Crystal, Space group, System, measured, Method, Result
CrNaCs2F6, Fm-3m, -, -, r2SCAN+U, calculated direct band gap 4.02 eV
Ba3GeO5, P4/ncc, -, Ba3GeO5 (tetragonal): density 5.79 g/cm³, HSE06, calculated direct band gap 4.73 eV; calculated density 5.89 g/cm3; energy relative to competing phases -7 meV/atom
Mg2Ge3O8, Pmn21, -, -, HSE06, calculated direct band gap 5.24 eV; calculated density 4.92 g/cm3; energy relative to competing phases 26 meV/atom
W2MnNaO8, P-1, -, -, HSE06, calculated direct band gap 2.95 eV
Al3GaLi4O8, C2, -, -, r²SCAN, calculated direct band gap 5.02 eV
TaLi3Te4, P-43m, -, -, HSE06, calculated direct band gap 2.75 eV
CaInOHS2, R-3m, -, -, HSE06+D3, calculated direct band gap 2.97 eV; calculated electronic band gap E_g with SOC included 2.93 eV; calculated density 3.83 g/cm3; energy relative to competing phases 47 meV/atom
PtMgTeO6, P6322, -, -, HSE06, calculated direct band gap 4.28 eV
YRbGeO4, Pnma, spin-paired calculation, -, r2SCAN+rVV10, calculated direct band gap 4.36 eV
RbSbS3, P21, -, -, HSE06, calculated direct band gap 2.53 eV; calculated electronic band gap E_g with SOC included 2.44 eV
AlZn4Cd11PTe15, Cm, -, -, HSEsol, calculated direct band gap 1.70 eV; energy relative to competing phases 35 meV/atom
FeLi2O2, C2/m, -, -, HSE06, calculated direct band gap 2.96 eV; calculated density 3.78 g/cm3; energy relative to competing phases 73 meV/atom